Relaxed structures from a DFT study of a Ga vacancy near the interface of SiO2 on the polar faces of GaN

They can include metastable forms and reference structures, such as a clean host or a free molecule. Learned potentials proposed many of the starting structures, and made any amorphous part.

A periodic cell (Ga78H6N75O73Si33, net moment 1 μB), relaxed in r2SCAN:
265
Lattice="11.4786 0 0 -0.4415 11.4701 0 0.483 -0.349 25.1699" pbc="T T T"
N 2.294 8.856 0.427
N 8.455 7.207 0.499
N 4.588 11.123 0.592
N 9.376 4.186 0.694
N 6.243 4.882 0.734
N 3.214 5.739 0.707
N 0.114 6.485 0.709
N 5.404 8.017 0.675
N 1.881 0.469 0.844
N 1.002 3.474 0.85
N 10.704 9.573 0.814
N 7.715 10.362 0.83
N 10.307 1.194 0.902
N 7.192 1.93 0.894
N 4.104 2.73 0.964
Ga 10.251 7.745 1.241
Ga 4.064 9.358 1.202
Ga 3.712 0.889 1.347
Ga 8.008 5.436 1.255
Ga 1.875 7.069 1.261
Ga 7.193 8.556 1.307
Ga 1.022 10.097 1.315
Ga 6.752 0.117 1.384
Ga 8.97 2.436 1.439
Ga 2.755 4.003 1.435
Ga 11.114 4.747 1.361
Ga 4.992 6.204 1.356
Ga 0.555 1.709 1.502
Ga 5.875 3.19 1.523
Ga 9.446 10.893 1.491
N 8.049 5.494 3.24
N 1.893 7.053 3.247
N 10.25 7.785 3.225
N 4.081 9.329 3.198
N 6.743 0.118 3.337
N 3.67 0.896 3.329
N 11.136 4.731 3.32
N 4.98 6.252 3.294
N 7.183 8.538 3.26
N 1.016 10.077 3.278
N 0.572 1.682 3.422
N 8.943 2.439 3.392
N 5.862 3.192 3.438
N 2.757 3.984 3.369
N 9.41 10.844 3.409
Ga 3.213 5.778 3.944
Ga 0.11 6.533 3.901
Ga 8.497 7.27 3.908
Ga 5.412 8.056 3.879
Ga 2.346 8.824 3.925
Ga 10.734 9.546 3.942
Ga 1.904 0.383 3.964
Ga 10.276 1.164 4.03
Ga 7.182 1.892 4.014
Ga 4.076 2.685 3.999
Ga 0.989 3.48 3.996
Ga 9.363 4.245 3.963
Ga 6.31 5 3.972
Ga 7.625 10.302 3.995
Ga 4.538 11.084 3.954
N 8.631 7.153 5.822
N 5.23 8.002 5.805
N 1.891 0.389 5.921
N 0.99 3.469 5.93
N 9.361 4.241 5.918
N 6.296 4.997 5.926
N 3.226 5.763 5.895
N 0.132 6.529 5.879
N 2.343 8.84 5.893
N 10.75 9.566 5.9
N 7.651 10.412 5.891
N 4.534 11.103 5.923
N 10.286 1.163 5.978
N 7.16 1.914 5.952
N 4.069 2.699 5.953
Ga 8.929 2.44 6.536
Ga 11.138 4.739 6.527
Ga 1.911 7.047 6.501
Ga 10.271 7.815 6.542
Ga 9.389 10.797 6.548
Ga 6.755 0.098 6.571
Ga 3.646 0.9 6.557
Ga 0.587 1.677 6.564
Ga 5.85 3.211 6.556
Ga 2.742 3.996 6.555
Ga 8.03 5.509 6.601
Ga 4.993 6.258 6.581
Ga 4.109 9.343 6.581
Ga 1.008 10.093 6.575
N 1.931 7.048 8.434
N 6.755 0.145 8.536
N 3.642 0.901 8.514
N 0.607 1.671 8.526
N 8.917 2.45 8.469
N 5.839 3.234 8.509
N 2.715 4.011 8.499
N 11.137 4.717 8.476
N 4.986 6.27 8.542
N 10.265 7.801 8.496
N 9.438 10.814 8.505
N 8.028 5.505 8.564
N 4.122 9.32 8.552
N 1.01 10.095 8.558
N 7.199 8.565 8.869
Ga 10.272 1.177 9.018
Ga 0.164 6.52 9.001
Ga 7.158 1.954 9.135
Ga 4.046 2.729 9.069
Ga 9.373 4.212 9.13
Ga 2.326 8.799 9.146
Ga 4.543 11.134 9.141
Ga 1.905 0.399 9.231
Ga 0.973 3.461 9.185
Ga 3.207 5.768 9.181
Ga 8.551 7.247 9.221
Ga 5.403 8.015 9.235
Ga 10.743 9.546 9.218
Ga 7.684 10.4 9.185
Ga 6.261 4.984 9.253
N 10.233 1.185 10.899
N 0.224 6.523 10.868
N 3.984 2.763 10.954
N 7.122 1.96 11.088
N 9.355 4.205 11.072
N 3.224 5.766 11.106
N 2.369 8.802 11.096
N 7.742 10.382 11.145
N 4.531 11.154 11.126
N 0.899 3.433 11.212
N 8.517 7.261 11.207
N 1.926 0.41 11.292
N 6.213 4.958 11.265
N 5.466 8.051 11.262
N 10.789 9.487 11.262
Ga 4.116 9.349 11.513
Ga 11.104 4.843 11.605
Ga 6.793 0.17 11.721
Ga 3.743 1.052 11.749
Ga 0.434 1.579 11.709
Ga 8.921 2.415 11.672
Ga 5.716 3.121 11.734
Ga 10.358 7.595 11.691
Ga 9.543 10.913 11.697
Ga 2.714 4.001 11.799
Ga 8.016 5.44 11.784
Ga 1.892 7.001 11.789
Ga 7.269 8.62 11.896
Ga 1.093 10.038 11.924
Ga 4.907 6.261 11.977
O 10.639 6.037 13.064
O 10.966 0.334 13.197
O 4.884 2.044 13.213
H 2.728 3.943 13.324
H 1.68 6.938 13.298
O 8.939 1.991 13.438
O 6.644 -0.159 13.46
O 8.189 5.292 13.572
O 7.402 8.937 13.692
O 1.476 9.774 13.668
O 4.803 6.357 13.802
Si 9.826 0.931 14.263
Si 9.611 5.576 14.252
Si 7.077 10.357 14.415
Si 4.966 2.427 14.816
O 8.504 11.119 14.753
O 6.067 3.639 14.871
O 3.175 8.083 14.903
Si 2.395 9.5 14.948
O 10.148 4.25 14.976
O 3.556 10.648 14.959
Si 3.933 6.671 15.129
O 3.517 2.918 15.335
O 2.812 5.491 15.333
O 9.628 6.832 15.273
O 10.581 1.68 15.48
O 5.44 1.204 15.749
O 0.987 3.495 15.69
O 6.108 10.241 15.724
Si 10.898 3.204 15.947
Si 2.496 4.023 15.938
O 7.373 5.848 16.03
Si 4.744 11.084 15.983
Si 6.784 4.319 16.162
O 1.545 9.568 16.307
Si 8.524 6.95 16.437
O 4.787 6.789 16.542
O 7.912 3.301 16.703
O 8.192 8.529 16.652
O 10.506 9.879 16.852
O 5.627 4.444 17.297
O 10.357 3.353 17.484
O 2.633 4.104 17.523
Si 0.498 9.595 17.51
Si 9.026 9.657 17.486
O 4.228 10.806 17.489
O 8.114 10.981 17.677
Si 5.274 5.935 17.857
O 9.122 6.474 17.863
Si 8.823 3.207 18.052
O 0.522 8.168 18.298
O 0.915 10.796 18.533
O 6.606 6.435 18.683
O 8.572 1.823 18.829
Si 2.751 4.866 18.924
O 4.068 5.818 18.92
Si 4.875 -0.175 19.021
Si 8.01 0.319 18.991
O 9.378 9.199 19.007
O 6.419 0.276 19.139
O 8.358 4.368 19.092
Si 8.14 5.977 19.059
O 1.461 5.804 19.196
O 3.989 1.162 19.276
Si 0.993 7.302 19.59
O 2.904 3.661 19.969
O 4.027 10.05 20.004
Si 1.195 -0.136 20.063
O 2.271 8.05 20.235
O 1.643 1.405 20.282
Si 3.124 2.101 20.289
O 8.146 11.078 20.336
Si 9.433 10.107 20.358
O 8.602 6.631 20.452
O 10.694 11.107 20.479
O 11.236 7.136 20.645
Si 2.872 9.379 20.94
O 1.682 10.468 21.057
Si 9.775 7.367 21.295
O 9.486 8.954 21.475
O 3.959 2.189 21.666
O 5.344 0.031 22.324
O 3.246 8.931 22.463
Si 4.832 1.47 22.801
O 9.666 6.751 22.815
O 5.731 8.956 23.394
O 4.918 4.462 23.499
O 11.061 4.586 23.532
O 2.325 5.038 23.546
O 1.121 7.644 23.496
O 6.05 2.229 23.566
O 9.777 2.224 23.607
O 8.364 4.411 23.623
O 6.974 6.559 23.641
O 1.118 1.19 23.724
O 7.789 -0.25 23.784
O 4.276 6.904 23.787
O 8.321 8.633 23.819
Si 2.285 8.701 23.772
Ga 5.602 10.696 23.771
O 9.913 10.651 23.812
O 3.697 1.032 23.946
Ga 0.762 5.895 23.918
Si 8.529 7.047 23.93
O 1.637 10.2 23.866
Si 9.791 3.763 24.038
Ga 6.604 3.996 23.958
Ga 10.854 0.892 24.099
Si 3.774 5.377 24.079
Si 5.734 7.555 24.074
Si 8.446 10.169 24.23
Si 2.308 0.279 24.253
H 7.647 1.55 25.037
H 1.494 3.071 24.996
H 11.134 9.35 24.967
H 4.665 2.406 25.119

A periodic cell (Ga78H6N75O73Si33, charge +2, net moment 1 μB), relaxed in r2SCAN:
265
Lattice="11.4786 0 0 -0.4415 11.4701 0 0.483 -0.349 25.1699" pbc="T T T"
N 2.299 8.861 0.414
N 8.476 7.195 0.484
N 4.591 11.137 0.572
N 9.389 4.194 0.685
N 6.258 4.885 0.722
N 3.219 5.745 0.697
N 0.125 6.491 0.69
N 5.416 8.018 0.678
N 1.891 0.474 0.835
N 1.014 3.486 0.836
N 10.719 9.568 0.809
N 7.736 10.377 0.845
N 10.325 1.21 0.888
N 7.203 1.95 0.881
N 4.111 2.741 0.953
Ga 4.057 9.376 1.126
Ga 8.021 5.434 1.245
Ga 1.878 7.073 1.237
Ga 10.266 7.738 1.23
Ga 7.239 8.55 1.218
Ga 6.753 0.14 1.307
Ga 3.714 0.904 1.319
Ga 11.126 4.757 1.342
Ga 4.995 6.181 1.309
Ga 1.035 10.105 1.295
Ga 8.988 2.45 1.414
Ga 2.761 4.011 1.42
Ga 9.489 10.913 1.44
Ga 0.574 1.724 1.479
Ga 5.879 3.2 1.507
N 8.054 5.504 3.23
N 1.901 7.061 3.238
N 10.253 7.79 3.219
N 7.215 8.548 3.229
N 4.081 9.348 3.191
N 6.745 0.144 3.322
N 3.681 0.905 3.319
N 11.146 4.741 3.307
N 4.987 6.26 3.296
N 1.024 10.083 3.271
N 0.589 1.693 3.407
N 8.955 2.452 3.373
N 5.868 3.205 3.428
N 2.771 3.997 3.361
N 9.433 10.864 3.405
Ga 5.42 8.068 3.563
Ga 7.647 10.343 3.735
Ga 3.206 5.787 3.938
Ga 0.114 6.537 3.902
Ga 8.526 7.252 3.944
Ga 2.338 8.822 3.909
Ga 10.749 9.536 3.927
Ga 4.539 11.103 3.932
Ga 1.911 0.391 3.952
Ga 10.296 1.202 4.005
Ga 7.202 1.929 3.987
Ga 4.082 2.697 3.989
Ga 0.997 3.495 3.983
Ga 9.377 4.261 3.957
Ga 6.332 5.005 3.967
N 8.533 7.231 5.843
N 1.9 0.382 5.913
N 7.185 1.92 5.926
N 4.08 2.706 5.944
N 0.995 3.48 5.916
N 9.365 4.248 5.905
N 6.307 5.005 5.918
N 3.244 5.793 5.892
N 0.13 6.547 5.873
N 2.369 8.831 5.882
N 10.733 9.564 5.884
N 4.574 11.087 5.906
N 10.288 1.181 5.951
N 5.69 8.09 6.067
N 6.727 8.562 6.361
Ga 8.947 2.477 6.548
Ga 11.137 4.753 6.531
Ga 1.891 7.042 6.529
Ga 10.207 7.796 6.546
Ga 6.715 0.202 6.616
Ga 3.636 0.93 6.571
Ga 0.612 1.697 6.576
Ga 5.859 3.214 6.569
Ga 2.735 3.997 6.567
Ga 8.06 5.551 6.602
Ga 1.003 10.092 6.594
Ga 9.532 10.873 6.592
Ga 4.956 6.094 6.683
Ga 3.978 9.455 6.685
N 1.921 7.049 8.444
N 6.757 0.14 8.524
N 3.642 0.899 8.508
N 0.601 1.669 8.519
N 8.915 2.458 8.463
N 5.84 3.231 8.503
N 2.712 4.013 8.498
N 11.135 4.717 8.469
N 10.247 7.802 8.489
N 9.415 10.815 8.486
N 8.022 5.508 8.556
N 4.973 6.27 8.573
N 7.157 8.554 8.643
N 4.106 9.319 8.571
N 1.003 10.093 8.557
Ga 10.259 1.189 9.037
Ga 0.137 6.524 9.012
Ga 4.044 2.734 9.088
Ga 9.367 4.232 9.141
Ga 7.169 1.961 9.159
Ga 0.963 3.463 9.207
Ga 3.183 5.77 9.223
Ga 8.479 7.299 9.194
Ga 2.306 8.787 9.194
Ga 10.733 9.526 9.236
Ga 7.654 10.305 9.176
Ga 4.536 11.141 9.182
Ga 1.899 0.401 9.259
Ga 6.277 4.98 9.283
Ga 5.462 8.032 9.264
N 10.226 1.184 10.899
N 0.217 6.526 10.87
N 3.98 2.763 10.96
N 7.117 1.959 11.09
N 9.348 4.207 11.07
N 3.211 5.765 11.13
N 2.363 8.803 11.119
N 7.737 10.377 11.125
N 4.529 11.152 11.135
N 0.889 3.429 11.217
N 8.501 7.267 11.186
N 1.925 0.413 11.292
N 6.208 4.957 11.269
N 5.455 8.052 11.272
N 10.779 9.49 11.255
Ga 11.096 4.847 11.62
Ga 4.113 9.345 11.558
Ga 6.805 0.163 11.73
Ga 0.421 1.571 11.741
Ga 8.918 2.423 11.683
Ga 10.334 7.587 11.694
Ga 9.527 10.913 11.703
Ga 3.746 1.059 11.784
Ga 5.712 3.122 11.759
Ga 2.704 3.995 11.819
Ga 8.014 5.456 11.79
Ga 1.874 6.999 11.819
Ga 7.266 8.617 11.9
Ga 1.08 10.044 11.942
Ga 4.902 6.265 11.998
O 10.618 6.05 13.056
O 10.976 0.353 13.186
O 4.878 2.043 13.214
H 2.717 3.918 13.34
H 1.646 6.936 13.323
O 8.931 1.982 13.435
O 6.641 -0.172 13.46
O 8.181 5.29 13.571
O 7.406 8.933 13.689
O 1.474 9.793 13.675
O 4.803 6.354 13.81
Si 9.828 0.935 14.269
Si 9.602 5.578 14.258
Si 7.081 10.35 14.42
O 8.518 11.109 14.731
Si 4.965 2.436 14.828
O 6.066 3.647 14.859
O 10.154 4.243 14.948
O 3.171 8.088 14.878
O 3.572 10.652 14.944
Si 2.403 9.511 14.952
Si 3.928 6.679 15.135
O 3.515 2.926 15.335
O 2.809 5.497 15.332
O 9.629 6.833 15.275
O 10.582 1.684 15.479
O 5.449 1.209 15.745
O 0.988 3.5 15.682
O 6.116 10.247 15.73
Si 10.9 3.212 15.943
Si 2.493 4.03 15.943
O 7.369 5.864 16.023
Si 4.75 11.09 15.981
Si 6.779 4.334 16.154
O 1.563 9.589 16.313
Si 8.522 6.962 16.438
O 4.779 6.811 16.544
O 8.202 8.543 16.648
O 7.908 3.318 16.696
O 10.517 9.888 16.846
O 5.616 4.461 17.282
O 10.353 3.372 17.474
O 2.625 4.111 17.527
Si 0.505 9.607 17.508
Si 9.039 9.666 17.483
O 4.22 10.822 17.483
O 8.129 10.991 17.673
Si 5.268 5.949 17.854
O 9.118 6.486 17.865
Si 8.82 3.221 18.044
O 0.535 8.175 18.286
O 0.911 10.801 18.546
O 6.601 6.444 18.682
O 8.575 1.837 18.82
Si 2.749 4.878 18.924
O 4.063 5.832 18.919
Si 4.881 -0.162 19.013
Si 8.016 0.333 18.979
O 9.397 9.213 19.008
O 6.425 0.284 19.127
O 8.353 4.377 19.092
Si 8.133 5.984 19.054
O 1.458 5.812 19.209
O 3.995 1.171 19.294
Si 0.997 7.315 19.58
O 2.909 3.677 19.974
O 4.039 10.058 19.996
Si 1.196 -0.123 20.069
O 2.267 8.064 20.246
O 1.637 1.421 20.286
Si 3.117 2.115 20.285
O 8.152 11.098 20.331
Si 9.433 10.121 20.356
O 8.594 6.637 20.453
O 10.704 11.106 20.516
O 11.235 7.168 20.638
Si 2.878 9.397 20.921
O 1.701 10.497 21.068
Si 9.771 7.388 21.267
O 9.453 8.967 21.482
O 3.935 2.209 21.683
O 5.374 0.061 22.278
O 3.259 8.959 22.461
Si 4.836 1.484 22.778
O 9.686 6.763 22.799
O 5.744 8.965 23.406
O 4.93 4.47 23.495
O 11.076 4.578 23.524
O 2.328 5.04 23.541
O 1.119 7.652 23.489
O 6.053 2.232 23.57
O 9.758 2.224 23.617
O 8.376 4.438 23.626
O 6.981 6.559 23.633
O 1.136 1.213 23.724
Si 2.279 8.714 23.738
Ga 5.609 10.712 23.71
O 7.796 -0.244 23.815
O 4.282 6.911 23.785
O 9.931 10.653 23.829
O 3.728 0.997 23.942
Ga 6.617 3.996 23.922
Ga 0.761 5.902 23.881
Si 8.546 7.027 23.902
O 8.321 8.624 23.863
O 1.612 10.201 23.874
Si 9.8 3.769 24.024
Ga 10.87 0.905 24.061
Si 3.777 5.381 24.056
Si 5.743 7.552 24.052
Si 2.318 0.28 24.234
Si 8.462 10.17 24.221
H 7.658 1.585 25.023
H 1.508 3.086 24.981
H 11.158 9.336 24.96
H 4.679 2.419 25.107

A periodic cell (Ga78H6N75O73Si33, charge +1), relaxed in r2SCAN:
265
Lattice="11.4786 0 0 -0.4415 11.4701 0 0.483 -0.349 25.1699" pbc="T T T"
N 2.296 8.853 0.437
N 8.46 7.195 0.478
N 4.592 11.117 0.593
N 9.376 4.186 0.712
N 3.214 5.744 0.723
N 0.111 6.486 0.721
N 5.397 8.01 0.652
N 6.242 4.884 0.752
N 10.705 9.568 0.831
N 7.722 10.372 0.815
N 1.881 0.465 0.858
N 10.309 1.193 0.914
N 7.194 1.93 0.903
N 1.005 3.474 0.866
N 4.104 2.732 0.978
Ga 10.243 7.738 1.236
Ga 7.195 8.555 1.221
Ga 4.07 9.35 1.192
Ga 3.715 0.886 1.338
Ga 8.007 5.439 1.254
Ga 1.871 7.07 1.266
Ga 1.027 10.092 1.318
Ga 6.754 0.114 1.365
Ga 8.973 2.437 1.443
Ga 2.757 4.007 1.446
Ga 11.116 4.746 1.367
Ga 4.992 6.21 1.359
Ga 0.557 1.707 1.509
Ga 5.876 3.188 1.529
Ga 9.447 10.893 1.485
N 10.231 7.782 3.244
N 7.186 8.534 3.151
N 4.101 9.313 3.211
N 6.756 0.105 3.342
N 3.676 0.889 3.331
N 11.135 4.731 3.332
N 8.047 5.51 3.26
N 4.986 6.266 3.315
N 1.885 7.05 3.262
N 1.024 10.066 3.29
N 0.57 1.677 3.437
N 8.944 2.446 3.406
N 5.869 3.183 3.45
N 2.762 3.988 3.387
N 9.401 10.837 3.424
Ga 5.462 8.065 3.847
Ga 0.098 6.534 3.905
Ga 8.46 7.3 3.868
Ga 2.363 8.815 3.928
Ga 10.742 9.541 3.939
Ga 7.618 10.255 3.897
Ga 4.541 11.077 3.946
Ga 1.909 0.377 3.963
Ga 10.271 1.163 4.029
Ga 7.188 1.88 4.01
Ga 4.077 2.678 4.001
Ga 0.989 3.48 4.003
Ga 9.359 4.257 3.965
Ga 6.308 4.993 3.974
Ga 3.216 5.786 3.951
N 1.891 0.375 5.921
N 0.98 3.47 5.939
N 9.32 4.31 5.928
N 6.295 4.979 5.928
N 3.267 5.815 5.908
N 0.053 6.561 5.891
N 8.246 7.513 5.86
N 5.759 8.133 5.85
N 2.433 8.819 5.901
N 10.762 9.555 5.901
N 7.55 9.965 5.877
N 4.549 11.077 5.917
N 10.228 1.113 5.985
N 7.178 1.825 5.955
N 4.072 2.688 5.954
N 7.185 8.536 6.351
Ga 8.914 2.463 6.541
Ga 11.123 4.747 6.535
Ga 1.889 7.053 6.507
Ga 6.756 0.014 6.58
Ga 3.65 0.884 6.559
Ga 0.573 1.654 6.566
Ga 5.859 3.175 6.558
Ga 2.758 4.009 6.557
Ga 7.986 5.589 6.61
Ga 5.058 6.304 6.59
Ga 10.177 7.844 6.555
Ga 4.221 9.302 6.586
Ga 1.05 10.07 6.579
Ga 9.377 10.732 6.559
N 1.904 7.046 8.43
N 6.792 0.055 8.531
N 3.651 0.881 8.509
N 0.59 1.65 8.518
N 8.909 2.464 8.465
N 5.852 3.205 8.503
N 2.724 4.017 8.494
N 11.126 4.718 8.473
N 5.03 6.321 8.543
N 10.169 7.807 8.499
N 4.211 9.276 8.55
N 9.38 10.757 8.502
N 8.007 5.575 8.564
N 1.028 10.07 8.553
Ga 10.241 1.155 9.011
Ga 0.119 6.529 8.998
Ga 7.169 1.91 9.136
Ga 4.047 2.718 9.067
Ga 9.354 4.245 9.128
Ga 2.373 8.779 9.142
Ga 4.551 11.11 9.148
Ga 1.906 0.387 9.233
Ga 0.967 3.457 9.18
Ga 3.222 5.792 9.172
Ga 10.748 9.53 9.225
Ga 7.652 10.23 9.25
Ga 6.257 4.973 9.252
Ga 8.397 7.368 9.27
Ga 5.618 8.054 9.271
N 10.224 1.166 10.885
N 3.983 2.752 10.946
N 0.213 6.525 10.857
N 7.121 1.934 11.079
N 9.345 4.204 11.06
N 3.228 5.765 11.091
N 2.387 8.795 11.084
N 4.536 11.14 11.121
N 0.892 3.426 11.198
N 8.5 7.27 11.238
N 7.742 10.345 11.181
N 1.927 0.403 11.279
N 6.211 4.942 11.254
N 5.494 8.046 11.293
N 10.795 9.48 11.253
Ga 4.133 9.331 11.525
Ga 11.099 4.84 11.599
Ga 6.795 0.151 11.739
Ga 0.427 1.567 11.704
Ga 8.919 2.408 11.661
Ga 5.716 3.106 11.732
Ga 10.35 7.586 11.699
Ga 9.545 10.901 11.708
Ga 3.746 1.043 11.752
Ga 2.713 3.997 11.786
Ga 8.009 5.436 11.789
Ga 1.891 6.996 11.777
Ga 1.105 10.03 11.914
Ga 4.908 6.252 11.979
Ga 7.267 8.603 11.986
O 10.631 6.033 13.052
O 10.967 0.34 13.187
O 4.888 2.038 13.205
H 2.724 3.95 13.31
H 1.67 6.932 13.284
O 8.938 1.993 13.424
O 6.192 11.281 13.471
O 8.188 5.279 13.57
O 1.491 9.783 13.654
O 4.804 6.339 13.797
O 7.404 8.923 13.767
Si 9.827 0.941 14.261
Si 9.609 5.574 14.251
Si 7.075 10.361 14.454
Si 4.965 2.437 14.812
O 8.506 11.131 14.75
O 6.07 3.643 14.856
O 3.186 8.086 14.868
Si 2.406 9.503 14.94
O 10.154 4.252 14.969
O 3.564 10.653 14.957
Si 3.933 6.672 15.122
O 3.513 2.933 15.313
O 2.805 5.501 15.33
O 9.626 6.84 15.257
O 10.587 1.688 15.47
O 0.989 3.503 15.693
O 5.432 1.218 15.75
O 6.11 10.268 15.763
Si 10.902 3.21 15.949
Si 2.498 4.031 15.938
O 7.374 5.859 16.015
Si 4.734 11.101 15.998
Si 6.785 4.328 16.149
O 1.556 9.564 16.297
Si 8.525 6.96 16.426
O 4.784 6.801 16.533
O 8.203 8.539 16.649
O 7.913 3.311 16.692
O 10.522 9.879 16.848
O 5.625 4.455 17.28
O 10.354 3.355 17.481
O 2.647 4.103 17.522
Si 0.513 9.596 17.505
Si 9.044 9.66 17.485
O 4.2 10.828 17.497
O 8.14 10.989 17.674
Si 5.275 5.945 17.846
O 9.126 6.476 17.849
Si 8.818 3.213 18.045
O 0.54 8.169 18.292
O 0.931 10.796 18.532
O 6.609 6.445 18.667
O 8.563 1.831 18.824
Si 2.761 4.869 18.922
O 4.074 5.826 18.914
Si 4.879 -0.172 19.03
Si 8.019 0.321 18.984
Si 8.141 5.984 19.044
O 9.393 9.2 19.006
O 6.429 0.259 19.127
O 8.354 4.375 19.085
O 1.469 5.804 19.195
O 4.012 1.171 19.312
Si 1.003 7.303 19.584
O 2.917 3.67 19.974
O 4.034 10.049 20.01
Si 1.204 -0.131 20.059
O 2.273 8.05 20.247
O 1.648 1.411 20.28
Si 3.127 2.11 20.302
O 8.157 11.085 20.332
O 8.601 6.642 20.438
Si 9.441 10.112 20.354
O 10.704 11.109 20.481
O 11.24 7.141 20.636
Si 2.874 9.383 20.939
O 1.689 10.478 21.062
Si 9.778 7.374 21.273
O 9.487 8.959 21.476
O 3.934 2.204 21.701
O 5.342 0.044 22.317
O 3.243 8.943 22.472
Si 4.825 1.476 22.811
O 9.669 6.745 22.793
O 5.733 8.951 23.38
O 4.915 4.457 23.523
O 1.117 7.642 23.51
O 6.047 2.227 23.585
O 9.763 2.221 23.634
O 8.364 4.422 23.647
O 11.06 4.582 23.552
O 2.317 5.023 23.573
O 6.969 6.554 23.624
O 1.123 1.2 23.746
Ga 5.605 10.692 23.745
O 7.792 -0.254 23.771
O 4.261 6.899 23.778
O 8.323 8.623 23.829
Si 2.281 8.702 23.771
O 9.925 10.65 23.814
Ga 0.757 5.894 23.919
Si 8.53 7.029 23.902
O 1.622 10.196 23.885
O 3.707 1.014 23.969
Ga 6.603 3.994 23.962
Si 5.724 7.545 24.049
Ga 10.857 0.893 24.099
Si 9.789 3.763 24.053
Si 3.767 5.373 24.088
Si 8.454 10.168 24.211
Si 2.308 0.275 24.263
H 7.651 1.557 25.045
H 1.499 3.071 25.012
H 11.138 9.345 24.983
H 4.667 2.414 25.132
